At the HSE06 hybrid DFT level, the (C_Si–V_N) defect complex in beta-silicon nitride (charge 0, spin 1/2, on the N site with 3 Si at a mean 1.73 Å, about Cs symmetry, nucleus: Si with 4 N at 1.72 to 1.76 Å, 2.83 Å from the atom with the most spin, mean of 2 alike) shows a ∫(ρ↑ − ρ↓) dV over the atom's Voronoi cell of 0.017 electrons, a local s-channel spin population (PAW-sphere projection) of 0.004 electrons, a p contribution to the site's PAW-sphere spin magnetisation of 0.005 electrons and a d contribution to the site's PAW-sphere spin magnetisation of 0.004 electrons.
According to PBEsol on HSE06 geometries, the (V_Si–F_i) defect complex in silicon-I (charge 0, spin 1/2, about Cs symmetry, nucleus: F with 1 Si at 1.64 Å, part of the defect, 2.88 Å from the atom with the most spin) has a ∫(ρ↑ − ρ↓) dV over the atom's Voronoi cell of 0.030 electrons.